Calculated properties

| Crystal | Space group | Functional | Formation energy per atom [eV per atom] |
|---|---|---|---|
| alpha-HfSb2 | - | r2SCAN | -0.47 |
| ScHf2As3Se6 | P-31m | r2SCAN | -1.16 |
| La1 N2 Th1 | No. 141 | r2SCAN | -1.67 |
| H5 Mg1 Rb3 | No. 123 | r2SCAN | -0.31 |